V2SSe2 [P-3m1], at 4 GPa by LDA (VWN) => total magnetic moment per atom 0.0 μB/atom
tungsten molybdenum oxide (W2MoO9) [P-3m1], biaxially strained by +3% in the (0001) plane by PBE => ε⊥ (normal to the (0001) plane) -3.391 %
SnZn2GeO6 [R3], biaxially strained by -1% in the (0001) plane by PET-OMAD-S (machine-learned potential) => E(ε) − E(0) 2.565 meV atom⁻¹, average in-plane stress (σxx + σyy)/2 (tensile > 0) -3.862 GPa
AgCuIn [Imma], on the lattice of AgCuHg by PBE => mean density of states in a window of roughly ±0.2 eV centred on EF 0.307 states/eV per atom
CoFeF2Cl2 [Cmmm] by MACE-MPA-0 (machine-learned potential) => lowest zone-center optical phonon frequency (negative if imaginary) 85.50 cm⁻¹
Fe-Co-Ni compound Fe5Co3Ni2 [Cmmm], biaxially strained by -1% in the (001) plane by SevenNet-l3i5 (machine-learned potential) => V/N 11 A^3/atom
Ga3SbAs2 [I-4m2] by PBEsol => V/N 25 A^3/atom
Mg2GeSiN4 [I-4] by PBE => V/N 11 A^3/atom
cesium lead tin iodide (CsPbSnI5) [Fmmm], under uniaxial strain of +1% in the [010] direction by PBE => E(ε) − E(0) 0.284 meV atom⁻¹, applied uniaxial stress (σ > 0 for tension) 0.210 GPa
hafnium titanium tantalum silicide (HfTi2TaSi8) [Pm], at 4 GPa by r2SCAN => mean density of states in a window of roughly ±0.4 eV centred on EF 0.329 states/eV per atom
Mn-Ga compound Mn3Ga [Pm] by PBEsol => min. Mn–1NN distance 2.397 angstrom, first-shell Mn bond distance (max.) 2.625 angstrom
TiSiC2 [P3m1] by GLLB-SC => directionally averaged hole effective mass (harmonic mean) 2.566 m_0
Li2SrSiO4 [P3121], +2.25% shear strain between [11-20] and [1-100] by PBEsol => mean nearest-neighbour distance 1.832 angstrom, min. O–1NN distance 1.647 angstrom, first-shell O bond distance (max.) 1.657 angstrom
Ni3PdGeSi3 [Pm], biaxially strained by -1% in the (100) plane by r2SCAN => mean density of states in a window of roughly ±0.2 eV centred on EF 0.250 states/eV per atom, E(ε) − E(0) 2.304 meV atom⁻¹, average in-plane stress (σxx + σyy)/2 (tensile > 0) -2.806 GPa
strontium titanium cobalt oxide (Sr2TiCoO6) [P4/mmm] by PBEsol => unit-cell edge length a 5.369 angstrom, lattice parameter c 3.855 angstrom, mass per unit volume 5.649 g/cm3, mean nearest-neighbour distance 2.046 angstrom
ZrTi3Mo4Si8 [C2], -2.25% uniaxial strain along [100], other dimensions held by PBE => mean density of states in a window of roughly ±0.4 eV centred on EF 0.591 states/eV per atom